First-principles data

Within r2SCAN+rVV10, HfS2Se2W (Pm) (remark: doubtful: it includes the strain energy of another functional's geometry) is found to have an E_form of -1.02 eV/atom. Al2As3In4Sb3 (Cm) was studied in PBE+D3(BJ) (remark: doubtful: it includes the strain energy of another functional's geometry), where its E_form equals -0.11 eV/atom. GeHfO8SiSn (Pmmm) was studied in DFT-PBE, where its E_form equals -2.17 eV/atom. Within PBE+D3(BJ), a sheet of BiSbSTe2 (R3m) (1 layer) is found to have an E_form of -0.12 eV/atom. Within DFT (r2SCAN), C2Ge3Si3Sn2 (Cm) (remark: doubtful: it includes the strain energy of another functional's geometry) is found to have an E_form of 0.34 eV/atom. Within MACE-MPA-0 (machine-learned potential), AlInGa6As8 (Pm) is found to have an E_form of -0.34 eV/atom. AlGaInN4Sc (P2/m) was studied in SevenNet-0 (machine-learned potential), where its E_form equals -0.68 eV/atom. Within AM05, CuGaSTe (R3m) (remark: doubtful: it includes the strain energy of another functional's geometry) is found to have an E_form of -0.29 eV/atom. C5Hf2Ta3 (Cm) was studied in MACE-MPA-0 (machine-learned potential), where its E_form equals -0.26 eV/atom. Within DFT-PBE, Al5AsGaSb5 (Pmm2) is found to have an E_form of -0.20 eV/atom. Within MACE-MPA-0 (machine-learned potential), HfMgO6SrTi (Pmmm) is found to have an E_form of -3.04 eV/atom. Within DFT-PBEsol, GeO4Ti (Cmmm) is found to have an E_form of -2.46 eV/atom. Within PET-MAD-S 1.6 (machine-learned potential), ordered Al0.75Ga0.25P (P-43m) is found to have an E_form of -0.68 eV/atom. C3TaZr2 (I4/mmm) was studied in PET-OMat-S (machine-learned potential), where its E_form equals -0.84 eV/atom. Within DFT-PBEsol, CaPbZrHfO6 (R3m) (remark: doubtful: it includes the strain energy of another functional's geometry) is found to have an E_form of -2.97 eV/atom. Within DFT-PBE, Cu2GaInO4 (P-3m1) is found to have an E_form of -1.16 eV/atom. BaPbGe2 (C2/m) was studied in DFT-PBE, where its E_form equals -0.28 eV/atom. Sr3CaAl6O13 (R3m) was studied in DFT-PBEsol, where its E_form equals -3.05 eV/atom. Within DFT-PBE, AlInO3 (R32) (remark: doubtful: it includes the strain energy of another functional's geometry) is found to have an E_form of -2.14 eV/atom. Within DFT-PBEsol, ScTl9Y2 (P-3m1) is found to have an E_form of -0.26 eV/atom. Within BLYP, BiSbP2O10 (P-1) (remark: doubtful: it includes the strain energy of another functional's geometry) is found to have an E_form of -1.58 eV/atom. C2Hf3N6Zr5 (Pm) was studied in PET-OMAD-S (machine-learned potential), where its E_form equals -1.74 eV/atom. ordered Sn0.25Si0.75 (R3m) was studied in DFT (LDA) (remark: doubtful: it includes the strain energy of another functional's geometry), where its E_form equals 0.15 eV/atom. Within DFT-PBE, CaMgF4 (Pmmn) is found to have an E_form of -3.66 eV/atom.